Computed values

Within ωB97X-D3(BJ), the reactant complex of the gas-phase oxidative addition RhH(PF3)3 + NH3 → RhH2(NH2)(PF3)3 (singlet) is found to have a N-H distance (bond that the reaction breaks) of 1.01 Å, a N-H Mayer bond order (bond that the reaction breaks) of 0.96, a Rh-N distance (bond that the reaction forms) of 2.21 Å, a Rh-N Mayer bond order (bond that the reaction forms) of 0.42, a Rh-H distance (bond that the reaction forms) of 2.75 Å and a Rh-H Mayer bond order (bond that the reaction forms) of 0.00. Pb on Ga's site in wurtzite GaN in P63mc (charge 0, spin 1/2, about C3v symmetry, nucleus: N with 3 Ga at 1.92 to 1.93 Å and 1 Pb at 2.23 Å, 3.66 Å from the atom with the most spin, mean of 3 alike) was studied in HSE06, where its principal ¹⁴N hyperfine value (smallest in size) equals 43.8 MHz, its principal ¹⁴N hyperfine value (middle in size) equals 43.9 MHz, its principal ¹⁴N hyperfine value (largest in size) equals 70.3 MHz and its core-polarization part of the isotropic ¹⁴N hyperfine coupling equals -8.25 MHz. The F–La complex (F_O–La_Hf) in monoclinic HfO2 (charge +1, spin 1/2, on the O site with 3 Hf at a mean 2.08 Å, about C1 symmetry, nucleus: Hf with 7 O at 2.01 to 2.32 Å, 2.11 Å from the atom with the most spin) was studied in DD-PBE0 on HSE06 geometries (remark: the isotropic part lacks core polarization), where its isotropic ¹⁷⁷Hf hyperfine coupling a equals -23.4 MHz and its axial ¹⁷⁷Hf hyperfine coupling b (A∥ = a + 2b) equals 1.21 MHz. Within HSE06 on r²SCAN geometries, substitutional Ag on the Ge site at the 90° Shockley partial dislocation in Ge in Fd-3m (Burgers vector 1/6⟨112⟩, line along ⟨110⟩, glide plane (111), core structure: glide set, with the single-period reconstruction, one defect per 16.1 Å of line) (remark: not checked against measurements; an electronic state is unsure) is found to have a most stable charge state (at the core, Fermi level at mid-gap) of -1 e, a most stable charge state (in the bulk, Fermi level at mid-gap) of -1 e, a transition level above the bulk valence band (0/-1, at the core) of 0.25 eV, a transition level above the bulk valence band (+1/0, in the bulk) of 0.10 eV, a transition level above the bulk valence band (0/-1, in the bulk) of 0.21 eV and a transition level above the bulk valence band (-1/-2, in the bulk) of 0.53 eV. the gas-phase dissociative electron attachment e⁻ + CuF(hfac) → Cu(hfac) + F⁻ (hfac: hexafluoroacetylacetonato) was studied in r²SCAN-D4//ωB97X-D3(BJ) (remark: not checked against measurements), where its thermochemical threshold energy at 0 K equals 0.78 eV. Within r2SCAN, Hg substituting for Ga (Hg_Ga) in zinc-blende GaAs (charge -1) (remark: such values missed their lab check; one k-point can split like atoms by about 0.3 eV) is found to have an initial-state As 3d binding-energy shift from the perfect crystal (mean over 4 atoms 2.6 Å from the defect's centre) of -0.52 eV. Ni substituting for B (Ni_B) in c-BN (charge 0, spin 3/2, about Td symmetry, nucleus: B with 4 N at 1.53 to 1.58 Å, 2.6 Å from the atom with the most spin, mean of 12 alike) was studied in r²SCAN on HSE06 geometries, where its net spin on the atom (in its Voronoi cell) equals 0.003 electrons. The Mg–Si complex (Mg_Si–Si_C) in 4H-SiC in P63mc (4H polytype, charge +3, Cs symmetry, local vibrational mode: the 2nd highest of 4, mostly of atoms other than the defect's Si, in a phonon gap) was studied in r2SCAN, where its share of the mode's kinetic energy (on a C 1.97 Å from the defect's Si) equals 0.35, its share of the mode's kinetic energy (on a nearby C) equals 0.13, its share of the mode's kinetic energy (on a C 1.88 Å from the defect's Si) equals 0.07, its share of the mode's kinetic energy (on a C 1.82 Å from the defect's Si) equals 0.07, its share of the mode's kinetic energy (on a Si 2.44 Å from the defect's Si, the higher in share of 2 such) equals 0.05 and its share of the mode's kinetic energy (on a C 1.83 Å from the defect's Si) equals 0.04. B on Mg's site next to a vacancy of Mg in MgO in Fm-3m (charge -1, Cs symmetry, local vibrational mode: the 2nd highest of 4) was studied in r2SCAN (remark: its lab check passed, but had no case like this), where its harmonic wavenumber equals 1038 cm-1 and its harmonic wavenumber (¹⁰B in place of ¹¹B at the defect's B) equals 1071 cm-1. TaCl5 on the Si-terminated (10-12) surface of TaSi2 precovered with 6.5 I/nm² (1.53 nm² cell) was studied in optB88-vdW//rev-vdW-DF2 (remark: the same calculation in rev-vdW-DF2 missed its lab check on clean surfaces; the surface itself rearranges; an adsorbed state may be short-lived; the search may have missed a lower arrangement of the layer; the clean surface was searched harder than the layer; it binds differently on the clean surface), where its change in adsorption energy from the clean surface (positive if weaker) equals 0.96 eV. An ordered monolayer of the thiol C18H38S (R-SH → RS* + ½ H2, R = octadecyl) on bare tetragonal W2N(001), of the β-Mo2N type (5.46 molecules per nm², 1 per cell) was studied in rev-vdW-DF2, where its number of gauche bonds in the tails equals 0 per cell, its mean number of bonds to the surface equals 2 per molecule and its mean bond length from the molecule's S to the surface's W equals 2.54 Å. Within PW6B95-D3(BJ)//ωB97X-D3(BJ), the gas-phase ligand exchange Pt(acac)2 + SiH(CH3)3 → PtH(acac) + Si(CH3)3(OC(CH3)(CHC(CH3)(O))) (acac: acetylacetonate) (remark: not checked against measurements; a run didn't converge) is found to have a transition-state enthalpy at 298 K (relative to the separated reactants, singlet path, step 2 of 2) of 50.2 kJ/mol.